Calculated properties

[PBE0-D3(BJ)/SMD//B3LYP-D4] wet-etch step in which aqueous HF2⁻ breaks the Si-Ge bond of the SiGe cluster model Si(OH)3-Ge(GeH3)3, 3 further explicit waters, etchant at 1 mol/L, associative path (remark: this method missed its lab check; the change with temperature is unreliable; ωB97M-V's barriers for Ge and SiGe are far above those from measured etch rates): log10 of the Eyring rate constant per bond (s⁻¹) at 80 °C and 1 M etchant = 3.0
[r²SCAN+rVV10] bilayer of H-WSTe (S-W-Te from the bottom) in AbA CbC stacking, sites lettered from the bottom, anions in capitals (remark: not checked against measurements; rough, as the gap is nearly or fully closed): valence-band maximum (VBM) at Γ vs. vacuum above the slab = -3.203 eV, layer-resolved VBM weight (layer 1, numbered bottom to top) = 98 %, layer-resolved VBM weight (layer 2, numbered bottom to top) = 2 %, E_C(K) − E_vac,top = -3.124 eV, contribution of layer 1 from the bottom to the conduction band minimum = 0.00 %, contribution of layer 2 from the bottom to the conduction band minimum = 100 %
[DFT-r2SCAN] In-Ga-Zn oxide (amorphous, 2:1:1 metal atomic ratio), O atom (bonded to 1 In, 1 Ga and 1 Zn; 3.36 Å from the defect) at interstitial H (charge -1; as H on metal; nearest metals In at 1.8 Å, In at 1.9 Å, Zn at 2.7 Å, Zn at 3.0 Å and In at 3.2 Å) (remark: such values missed their lab check; a learned potential made the glass; usually not the lowest form at this charge): ¹⁷O quadrupolar coupling constant C_Q = 4.21 MHz, asymmetry η_Q of the quadrupole coupling tensor = 0.86
[HISS] a Ge dangling bond (backed by two Si and one Ge) near the interface of SiO2 on relaxed Si0.5Ge0.5(001), 1.4 Å into the Si0.5Ge0.5 from interface 1, total charge 0, reaction: Ge-Cl + H2O → Ge-OH + HCl (remark: one path at one site in one model; not checked against measurements): energy of the final state relative to the initial state = 0.80 eV
[LAK on r²SCAN geometries] non-crystalline In-Ga oxide of metal composition In:Ga = 1:2, O atom (bonded to 1 In and 2 Ga at 1.84 to 2.10 Å), defect-free, quenched sample 6 (remark: such values missed their lab check; a learned potential made the glass): ¹⁷O quadrupolar coupling constant C_Q = 5.14 MHz
[DFT-r2SCAN] an extra Sn atom in amorphous Ni55W45, relaxed from the largest voids, mean over sites (remark: not checked against measurements; a learned potential made the glass; other atoms move most in some hops): solution energy at the transition state of the lowest-barrier hop (bulk Sn reference) = 2.63 eV
[DFT-r2SCAN] O2 Si1 (space group P4_2/mnm), cleavage along the (001) plane, rutile-type structure, cut between atomic planes 1.33 Å apart, with Si and O outermost on both sides: energy per unit area to pull the two half-crystals rigidly apart by 1.4 Å = 7.851 J m-2, energy per unit area to pull the two half-crystals rigidly apart by 1.9 Å = 8.852 J m-2, energy per unit area to pull the two half-crystals rigidly apart by 2.6 Å = 9.378 J m-2, energy per unit area to pull the two half-crystals rigidly apart by 3.6 Å = 9.573 J m-2, ideal work of separation (rigid, fully separated) = 9.620 J m-2
[PBEsol on HSE06 geometries] Ga1 N1, defect pair of Sn substituting for Ga and Li substituting for Ga (Sn_{Ga}–Li_{Ga}), charge 0, spin 1/2, about C1 symmetry, nucleus: Ga with 4 N at 1.92 to 1.95 Å, 1.95 Å from the atom with the most spin (remark: the isotropic part lacks core polarization): ⁶⁹Ga isotropic hyperfine coupling = -68.8 MHz, axial hyperfine coupling constant b of ⁶⁹Ga (with A∥ = a + 2b) = 2.49 MHz
[DFT-r2SCAN] interstitially incorporated Sn in amorphous LaAlO3, charge 0, mean over cells' lowest sites (remark: this method missed its lab check; a learned potential made the glass): NN distance around Sn = 2.19 Å
[DD-r²SCAN] m-ZrO2, C substituting for O (C_{O}), on the O site with 3 Zr neighbours at a mean 2.09 Å, net spin 2 μB at charge +2 and 1 μB at charge +1, in a metastable form at charge +1 (remark: one charge is never the lowest (negative U); the spin is unsure): generalised configuration coordinate offset ΔQ between the +2 and +1 charge states = 2.03 amu^½ Å, maximum ionic displacement between the +2 and +1 charge states = 0.12 Å
[DFT-r2SCAN] monoclinic HfO2 (space group P2_1/c), defect pair of a H interstitial defect and Sr substituting for Hf (H_{i}–Sr_{Hf}), in its lowest form at each charge (remark: not checked against measurements): lowest principal value of the elastic dipole tensor for q = -1, E_F = E_VBM (positive = expansive) = 11.7 eV, middle eigenvalue of the elastic dipole tensor, charge state -1, E_F at the valence band maximum (positive for lattice expansion) = 18.7 eV, largest principal elastic dipole component, q = -1, Fermi level referenced to and set at the VBM (positive sign for lattice dilation) = 26.3 eV
[LAK on r²SCAN geometries] amorphous In-Ga-Zn oxide (In:Ga:Zn = 1:2:1), Zn atom (bonded to 4 O; 2.89 Å from the defect) at an O vacancy (charge 0; the missing O was bonded to 1 In and 2 Ga; nearest metals Ga at 1.5 Å, Ga at 1.6 Å, In at 2.3 Å, Zn at 2.9 Å and Zn at 2.9 Å) (remark: such values missed their lab check; a learned potential made the glass): ⁶⁷Zn quadrupole coupling C_Q (eQV_zz/h) = 17.2 MHz
[DFT-PBEsol] O2 Ti1 (space group I4_1/amd), anatase structure, in tension along [100], other stresses relaxed (remark: past the first instability in r2SCAN): true stress σ at a tensile strain of 5% = 11.1 GPa, true stress σ at a tensile strain of 7.5% = 15.7 GPa, true stress σ at a tensile strain of 10% = 19.4 GPa, true stress σ at a tensile strain of 12.5% = 21.9 GPa, true stress σ at a tensile strain of 15% = 23.6 GPa, true stress σ at a tensile strain of 17.5% = 24.7 GPa
[ωB97X-D3(BJ)] the reactant complex of the gas-phase ligand exchange RhHCl2 + AlH3 → RhH2Cl + AlH2Cl, triplet: entropy change from the isolated reactants at 298 K and 1 bar = -144.9 J/(mol K), Rh–Al distance for the extra bond between the two reactants = 2.51 Å, Rh–Al Mayer BO (additional inter-reactant bond) = 0.57, H–Al distance for the extra bond between the two reactants = 2.09 Å, H–Al Mayer BO (additional inter-reactant bond) = 0.15, sum of Hirshfeld charges on the atoms of the first reactant = -0.02 e
[r²SCAN-D4/SMD//B3LYP-D4 with no outer waters] aqueous conversion of [Co(C2H3O2)2(H2O)4]⁺ (octahedral, singlet, ligand bound by 2 carboxyl O) to [Co(C2H3O2)2(H2O)3]⁺ (octahedral, singlet, ligand bound by 3 carboxyl O), balanced by liquid water; ligand, in any protonation state: acetate (remark: not checked against measurements): ΔG° at 25 °C = 7.2 kJ mol⁻¹
[rev-vdW-DF2] parallel bilayer of GaSe-type AlS on PtS2 in AbC AbbA stacking, sites lettered from the bottom, anions in capitals, strained to a common lattice (remark: not checked against measurements): VB edge position relative to E_vac on the upper side = -5.997 eV, CBM energy referenced to the top-surface vacuum level = -4.513 eV
[PBEsol ΔSCF on r²SCAN+rVV10 geometries] bare β-Ga2O3(010), surface Ga atom (bonded to 3 O, and to C of the adsorbate; 0.1 Å above the adsorbate-free surface's top heavy atom) beside intact adsorbed acetylacetone (enol), coverage 0.73 per nm² (remark: its lab check passed, but had no case like this; the surface is metastable, as it has a lower form; at best metastable, as a reacted form is lower; a bond of the surface opens): gallium 2p3/2 core-electron binding energy shift (ΔCEBE) from the same level in the substrate = -0.28 eV
[rev-vdW-DF2] bilayer of MoSiGeN4 (N-Si-N-Mo-N-Ge-N from the bottom) on MoSi2N4 midway between AbBcBbA BaAcAaB and AbBcBbA CbBaBbC stacking, sites lettered from the bottom, anions in capitals, strained to a common lattice (remark: not checked against measurements): relative stacking energy, referenced to AbBcBbA BaAcAaB = 34.79 meV per unit cell, interlayer distance between facing atomic planes = 3.087 Å, ΔV (top vacuum − bottom vacuum) = -572.8 mV
[r²SCAN+rVV10//rev-vdW-DF2] C2 adsorbed on Al/Co-terminated CoAl(110) precovered with 3.3 I per nm², 0.91 nm² cell (remark: the same calculation in rev-vdW-DF2 missed its lab check on clean surfaces; the program warned about an electronic state; the slab's lower magnetic state isn't used): weakening of adsorption relative to the clean surface (positive if weaker) = -0.20 eV
[rev-vdW-DF2] AlH(CH3)2(ads) → Al(CH3)2(ads) + H(ads) over Cp-precovered (2.4 per nm²) Al/Ni-terminated NiAl(110), 1.64 nm² cell (remark: this method missed its lab check on clean surfaces' barriers; the layer rearranges into a higher form than its reference, and a lower one may exist; the search may have missed a lower arrangement of the layer; the clean surface's cell may differ in width): ΔE_TS relative to the clean surface (gas-phase reference for both) = 0.12 eV
[LAK ΔSCF on r²SCAN geometries] In-Ga-Zn oxide (amorphous, 1:1:4 metal atomic ratio), nearest metal to an H on metal at an O vacancy holding two H (charge 0) (remark: not checked against measurements; a learned potential made the glass; some sites include a lasting rearrangement of the glass): highest zinc 2p binding-energy shift among the 7 sites occupied by zinc, with that element's mean in the defect-free film taken as zero = 0.46 eV, 1-sigma scatter of the Zn 2p core-electron binding energy shift (ΔCEBE) across 7 sites where the atom concerned is zinc = 0.25 eV
[a mean-field microkinetic model on rev-vdW-DF2 (worse than guessing on published processes)] Ni(CO)4/SiH4/H2 thermal ALD of NiSi on Ni/Si-terminated NiSi(010), cell axes ordered b < a < c, doses: 10 Pa for 2 s then 100 Pa for 10 s then 100 Pa for 10 s, with 5 s purges (remark: this model missed its lab check; growth from the precursor alone may be false; the model has no sink for the precursor's carbon, so any that stays limits growth; saturation is unsure, as dense layers rebuild the surface; unlimited, CVD-like growth from an endless supply of gas, off the film's composition, with solid C favoured; the amount may depend on the film's assumed reach): net areal density of Ni atoms added per cycle at 100 °C = 63 atoms/nm², net areal density of Si atoms added per cycle at 100 °C = 130 atoms/nm²
[optB88-vdW//rev-vdW-DF2] the reaction MoO2I2* → MoOI2* + O* on Mo(321) precovered with 7.2 CH3 per nm², 1.11 nm² cell (remark: the same calculation in rev-vdW-DF2 missed its lab check on clean surfaces' barriers; the layer rearranges into a higher form than its reference, and a lower one may exist; the saddle has no imaginary mode on a rigid slab; the search may have missed a lower arrangement of the layer): intrinsic activation energy of the surface step, from the adsorbed reactant = 0.58 eV
[DFT-HSE06] ordered Hf0.5Zr0.5O2 (space group Pc), Zn substituting for Hf (Zn_{Hf}), polar orthorhombic phase, Hf and Zr in alternate (001) planes, charge -1, spin 1/2, about C1 symmetry, nucleus: O with 1 Hf at 2.00 Å, 1 Zr at 2.09 Å and 1 Zn at 2.16 Å, 2.68 Å from the atom with the most spin (remark: this charge is never the stable one): isotropic ¹⁷O HFCC = -6.07 MHz, electron–nuclear dipolar coupling constant T for ¹⁷O (A∥ = A_iso + 2T) = -6.35 MHz, N↑ − N↓ in the atom's Voronoi cell = 0.034 electrons, s-projected spin magnetization within the atom's PAW sphere = 0.001 electrons, spin-up minus spin-down p occupation in the atom's PAW sphere = 0.031 electrons
[rev-vdW-DF2] surface reaction CH3CH2I(ads) → CH2CH2I(ads) + H(ads) on Cp-covered Ir(111) (1.9 Cp nm⁻²), 1.61 nm² cell (remark: the layer has a lower arrangement that the search missed; further bonds break past the saddle): C-H bond length in the transition state (breaking bond) = 1.21 Å, TS imaginary mode frequency with a frozen slab (absolute value) = 107 cm^-1, Bader charge on the adsorbate in the transition state (net) = 0.08 e, zero-point energy correction to the forward activation energy = -0.13 eV
[DFT-HSE06] nitrogen substituting for oxygen together with added hydrogen near the amorphous SiO2/amorphous InGaZnO4 interface, 1.3 Å into the amorphous InGaZnO4 from interface 1 (remark: one site in one model; the glass itself may hold the carrier; the passivant doesn't stay bonded at the defect; includes a wider rearrangement of the stack; an unsure charge correction; this method missed its lab check): +6/0 CTL referenced to the VBM of amorphous InGaZnO4 = 2.03 eV
[DFT-r2SCAN] Ni3 Si1 (space group Pm-3m), Re substituting for Ni (Re_{Ni}) (remark: not checked against measurements): solution energy of Re relative to bulk Re and bulk Ni = 1.62 eV
[DFT-r2SCAN] substitution of Si by Sb at the coincidence interface formed by the Si-terminated (111) surface of CoSi2 and the (0001) surface of Ti, one solute atom per 0.86 nm², matched at 7:12 surface cells, rotated by 10.9°, Ti strained by -2.2% and -2.2% (remark: this method missed its lab check; an idealized interface, with no sites tried inside the Ti; the partner has distorted; the fracture surfaces are metastable; the host has moments that may be an artifact; the interface was relaxed in a higher electronic state; the conductor would break within itself first): effect of solute on work of separation, per solute atom, Rice-Wang (positive = cohesion-enhancing, negative = embrittling), CoSi2-side fracture surface carrying the solute = -1.82 eV, change in interfacial work of separation ΔW_sep per area, solute on the CoSi2 side after fracture = -0.34 J m-2
[LC-ωPBE-D3(BJ)/SMD//B3LYP-D4] wet-etch step in which aqueous F⁻ breaks the Si-H bond on silicon (modeled as the cluster SiH(SiH3)F-H), 3 further explicit waters, etchant at 1 mol/L, associative path (remark: this method missed its lab check): ΔG‡ at 25 °C (maximum rise in G from the reactants or any prior minimum) = 97.9 kJ mol⁻¹, log10 of the Eyring rate constant per bond (s⁻¹) at 25 °C and 1 M etchant = -4.4
[DFT-r2SCAN] non-crystalline In-Zn oxide of metal composition In:Zn = 1:2, In atom (bonded to 6 O; 2.87 Å from the defect) at interstitial H (charge +1; as a hydroxyl; nearest metals Zn at 2.3 Å, In at 2.7 Å, Zn at 2.8 Å, In at 2.9 Å and Zn at 3.0 Å) (remark: not checked against measurements; a learned potential made the glass; includes a lasting rearrangement of the glass; without the cell's charged background, about 0.2 eV higher per unit of positive charge; with the core hole its sign may differ): In 1s BE shift (initial state only) vs. mean In BE of the defect-free film = -0.33 eV, defect-induced initial-state shift in the In 1s binding energy of the same atom = -0.23 eV
[DFT-HSE06] Cu on Si's site near the interface of pseudomorphic Si0.75Ge0.25 on Si(001), 2.0 Å into the Si from interface 1, at a site bonded to 4 Si (remark: one site in one model): net spin magnetic moment in charge state +1 = 0.00 μB, shortest bond length of the Cu atom, to Si, charge state +1 = 2.319 Å, IAO charge of the Cu atom, charge state +1 = 0.64 e
[DD-PBE0 on HSE06 geometries] corundum (Al2O3), Ir substituting for Al (Ir_{Al}), charge -1, spin 1/2, about C1 symmetry, nucleus: O with 4 Al at 1.80 to 2.02 Å, 4.3 Å from the atom with the most spin (remark: the sign means little, as η is near 1): ¹⁷O quadrupole coupling constant = -2.22 MHz